First-principles data

Compound & Space group & System & Theory & Remark & Result \\
\hline
alpha-quartz SiO2 & P3221 & Br on O's site & r2SCAN & - & distance from the Br atom to its nearest neighbour, Si (charge +1) 2.26 Å; displacement of the Br atom from the lattice site (charge +1) 0.65 Å; distance from the Br atom to its nearest neighbour, Si (charge 0) 2.15 Å; displacement of the Br atom from the lattice site (charge 0) 0.61 Å; distance from the Br atom to its nearest neighbour, Si (charge -1) 2.12 Å; displacement of the Br atom from the lattice site (charge -1) 0.57 Å \\
4H-silicon carbide & - & bromine on the carbon site (BrC), at the 2b Wyckoff position with 4 Si nearest neighbours, average distance 1.88 Å & HSE06 & this charge state isn't settled & distance from the Br atom to its nearest neighbour, Si (charge -1) 2.28 Å; displacement of the Br atom from the lattice site (charge -1) 0.07 Å \\
alpha-silicon nitride & P31c & bromine on the nitrogen site (BrN), Wyckoff 6c, CN = 3 (Si), d$_{avg}$ = 1.73 Å & HSE06 & - & distance from the Br atom to its nearest neighbour, Si (charge -2) 2.43 Å; displacement of the Br atom from the lattice site (charge -2) 2.51 Å; distance from the Br atom to its nearest neighbour, Si (charge -3) 2.51 Å; displacement of the Br atom from the lattice site (charge -3) 2.35 Å; distance from the Br atom to its nearest neighbour, Si (charge -4) 2.53 Å; displacement of the Br atom from the lattice site (charge -4) 2.43 Å \\
ZrSiO4 & I41/amd & Br on O's site & HSE06 & - & distance from the Br atom to its nearest neighbour, Si (charge +1) 2.17 Å; displacement of the Br atom from the lattice site (charge +1) 0.42 Å; distance from the Br atom to its nearest neighbour, Zr (charge -1) 2.48 Å; displacement of the Br atom from the lattice site (charge -1) 0.32 Å \\